| Compound | Space group | Case | Theory | Remark | Formation energy [eV] |
|---|---|---|---|---|---|
| Nb5Pt4Cu | P4/mmm | V(Pt) (q = 0) defect (site 1 of 2), vs. pure elements, 40 atoms/cell | PBEsol | - | 3.7 |
| CsFeMo2O8 | P-3 | neutral Mo vacancy, 36-atom cell, from the pure elements | PBEsol | not the ground state | 9.8 |
| Ga2Al5As7 | Cm | As(i) (q = 0) defect, vs. pure elements, 42 atoms/cell | MACE-MPA-0 (machine-learned potential) | doubtful | 2.8 |
| LaGeI | P-3m1 | Ge(i) (q = 0) defect, vs. pure elements, 24 atoms/cell | rVV10 | - | 2.1 |
| TiMo2Si2C5 | R3m | V(Ti) (q = 0) defect, vs. pure elements, 40 atoms/cell | rev-vdW-DF2 | doubtful: it includes the strain energy of another functional's geometry | 5.2 |
| In5GaAs3Sb3 | P3m1 | neutral In vacancy (site 5 of 5), 36-atom cell, from the pure elements | rev-vdW-DF2 | doubtful: it includes the strain energy of another functional's geometry | 1.5 |
| 2H-CrS2 | P63/mmc | neutral S interstitial, 24-atom cell, Cr-rich | HSE06 | doubtful: it includes the strain energy of another functional's geometry | 2.6 |
| CsKNaP | P-3m1 | K(Na) (q = 0) defect, vs. pure elements, 32 atoms/cell | PBEsol+D3 | doubtful: it includes the strain energy of another functional's geometry | 0.2 |
| TaAu5 | P4/mmm | V(Au) (q = 0) defect (site 2 of 3), Au-rich limit, 24-atom supercell | r2SCAN | - | 0.7 |
| LuRhSn | P31m | Lu(Rh) (q = 0) defect (next to 6 Lu and 3 Sn), vs. pure elements, 27 atoms/cell | r2SCAN+SOC | doubtful: it includes the strain energy of another functional's geometry | 2.7 |
| Li2CaPbCl6 | R3 | neutral Pb-on-Li antisite (site 2 of 2), 30-atom cell, from the pure elements | MACE-MPA-0 (machine-learned potential) | - | 2.8 |
| Sc4GeC2Bi | P-6m2 | V(Sc) (q = 0) defect (site 2 of 2), vs. pure elements, 32 atoms/cell | r2SCAN | - | 5.4 |
| Hf2CoAl3 | P63/mmc | neutral Al-on-Hf antisite, 36-atom cell, from the pure elements | r2SCAN | doubtful | 0.9 |
| Sc2Ga5Al | Pbam | Al(i) (q = 0) defect, vs. pure elements, 32 atoms/cell | PBEsol | - | 2.4 |
| Hf3RhCoCuAl3 | P-6 | V(Hf) (q = 0) defect, vs. pure elements, 27 atoms/cell | MS-PBEl | doubtful: it includes the strain energy of another functional's geometry | 3.6 |
| Zr2ZnGa3 | R-3m | neutral O interstitial, 24-atom cell, from the pure elements | PBEsol | - | -1.7 |
| Hf5S3Se5Te2 | P3m1 | neutral S-on-Se antisite (site 5 of 5), 45-atom cell, from the pure elements | rVV10 | - | -0.6 |
| In2AlP3 | Pm | P(i) (q = 0) defect, vs. pure elements, 24 atoms/cell | r2SCAN | - | 3.1 |
| Cd3Zn3S2Se4 | P3m1 | V(S) (q = 0) defect (next to 4 Cd), vs. pure elements, 48 atoms/cell | SCAN+rVV10 | doubtful: it includes the strain energy of another functional's geometry | 3.2 |
| Ba4CaSn3O12 | Im-3m | Ca(Sn) (q = 0) defect, vs. pure elements, 40 atoms/cell | OFR2 | doubtful: it includes the strain energy of another functional's geometry | 2.3 |
| Ca4GaSb | P4/mmm | V(Sb) (q = 0) defect, vs. pure elements, 24 atoms/cell | SG4 | doubtful: it includes the strain energy of another functional's geometry | 3.3 |
| Ga9NAs8 | P31m | As(Ga) (q = 0) defect (site 1 of 4), vs. pure elements, 36 atoms/cell | PBEsol | - | 1.5 |
| GdFe5 | P6/mmm | neutral Fe vacancy (6-fold site), 36-atom cell, Fe-rich | HSE06 | doubtful: it includes the strain energy of another functional's geometry | 0.8 |
| Tl2MnGeCl6 | R-3 | neutral Cl interstitial, 30-atom cell, from the pure elements | HSE06 | not the ground state; doubtful: it includes the strain energy of another functional's geometry | 1.0 |
| Ca6Ge2O | P21/c | V(Ca) (q = 0) defect (site 2 of 3), vs. pure elements, 36 atoms/cell | r2SCAN+rVV10 | - | 1.6 |
| uranium trialuminide | Pm-3m | U(i) (q = 0) defect, U-rich limit, 32-atom supercell | PBEsol | - | 0.4 |
| CaY2ZrP4 | P2/m | V(Y) (q = 0) defect (site 1 of 2), vs. pure elements, 32 atoms/cell | r2SCAN+D3(BJ) | - | 7.1 |
| MgZn2O3 | I-4m2 | V(Mg) (q = 0) defect, vs. pure elements, 30 atoms/cell | optB88-vdW | doubtful: it includes the strain energy of another functional's geometry | 8.7 |
| Y2FeC2 | C2/m | neutral Y vacancy (5-fold site), 30-atom cell, from the pure elements | PET-OMat-S (machine-learned potential) | - | 4.1 |
| GeSiC | P1 | H(i) (q = 0) defect, vs. pure elements, 48 atoms/cell | r2SCAN | - | 0.3 |
| Mg2Y3Sc | P4/mmm | Sc(Mg) (q = 0) defect, vs. pure elements, 54 atoms/cell | PBEsol | - | 0.4 |
| Mo3Si4 | I4/mmm | neutral Si vacancy (10-fold site), 35-atom cell, Mo-rich | r2SCAN+SOC | - | 2.0 |